Computed values

At the SCAN+rVV10 level, the (110) surface plane of Fe-Pt compound FePt5 in No. 123 (7.7 Å film) shows an electron spin polarization in an energy window around E_F of -12.21 % and a largest local magnetic moment (spin contribution) of 3.446 μ_B.
At the TM level, substitutional nickel on the palladium site (Ni_Pd) in Hf-Co-Pd-In compound HfCoPdIn in No. 216 (1 in 8) (remark: doubtful: the average over energy may be far from the value at the Fermi level itself, and can even change the other way) shows an electron spin polarization in an energy window around E_F of -11.84 %.
At the GGA-PBEsol level, substitutional zirconium on the hafnium site (Zr_Hf) in Hf-Co-Al compound HfCoAl2 in No. 123 (1 in 8) (remark: doubtful) shows an electron spin polarization in an energy window around E_F of -1.08 % and a M_tot per cell of 2.23 μ_B.
According to GGA-PBEsol, neutral nickel on the iron site (Ni_Fe) (next to 3 Co, 4 Fe, 3 Ni and 2 Pd) in Fe-Co-Pd-Ni compound Fe6Co2PdNi3 in No. 10 (24-atom cell) (remark: doubtful) has an electron spin polarization in an energy window around E_F of -36.79 %.
According to GGA-PBEsol, a (10-10)-cut slab of Ti6SnSb2 (titanium tin antimonide) (about 12 Å thick (on the ordered crystal's own axes), with Hf for the outermost Ti) has an electron spin polarization in an energy window around E_F of -13.34 % and a largest local magnetic moment (spin contribution) of 0.529 μ_B.
According to GGA-PBEsol, Ba3Ru2NiO9 (barium ruthenium nickel oxide) in No. 164 (remark: not the ground state) has an electron spin polarization in an energy window around E_F of 2.73 % and a largest local magnetic moment (spin contribution) of 1.599 μ_B.
According to v2-sregTM, MoBiO4 (molybdenum bismuth oxide) in No. 30 has an electron spin polarization in an energy window around E_F of 78.38 % and a largest local magnetic moment (spin contribution) of 0.775 μ_B.
At the r2SCAN+rVV10 level, the (001) surface of FeRh2Al8 in Immm (10.7 Å film) (remark: not the ground state) shows an electron spin polarization in an energy window around E_F of -3.58 % and a largest local magnetic moment (spin contribution) of 1.714 μ_B.
According to HSE, the (100) surface plane of V-Pd compound V5Pd7 in No. 12 (4.1 Å film) has an electron spin polarization in an energy window around E_F of -14.27 % and a largest local magnetic moment (spin contribution) of 2.562 μ_B.
According to GGA-PBEsol, a (001)-cut slab of Co-Pt-Ni compound Co3PtNi2 (about 10 Å thick, with Cu for the outermost Co) (remark: doubtful) has an electron spin polarization in an energy window around E_F of -71.79 %.
According to GGA-PBEsol, substitutional arsenic on the selenium site (As_Se) (8-fold site) in CmSe2 in No. 129 (1 in 16) (remark: doubtful) has an electron spin polarization in an energy window around E_F of -1.44 % and a M_tot per cell of 55.42 μ_B.
At the vdW-DF2 level, neutral copper in an interstitial position (Cu_i) in IrCoPbO6 (iridium cobalt lead oxide) in No. 149 (27-atom cell) shows an electron spin polarization in an energy window around E_F of -7.24 %, a M_tot per cell of 3.109 μ_B and a largest local magnetic moment (spin contribution) of 0.399 μ_B.
According to r2SCAN+rVV10, Fe3Ge (iron germanide) in No. 221 (remark: doubtful) has an electron spin polarization in an energy window around E_F of 3.73 %.
According to GGA-PBEsol, the Eu-Zn compound EuZn2 in No. 74 has an electron spin polarization in an energy window around E_F of 69.34 % and a largest local magnetic moment (spin contribution) of 6.790 μ_B.
According to r²SCAN, the Ni-Au compound Ni13Au3 in No. 38 (remark: doubtful: the average over energy may be far from the value at the Fermi level itself, and can even change the other way) has an electron spin polarization in an energy window around E_F of -74.09 %.
According to GGA-PBEsol, a (001)-cut slab of Pt-Ag-Cu compound Pt3AgCu8 (about 13 Å thick ({111} on the underlying cubic axes), with Ni for the outermost Cu) has an electron spin polarization in an energy window around E_F of -23.24 %.